Task: estimate the HISS result for alpha-gallium oxide (under biaxial strain of -1.2% in the (10-10) plane).
Answer: calculated band gap 5.94 eV
Measurements on unstrained Ga2O3 (α, corundum, R-3c) find a band gap of 5.1 eV.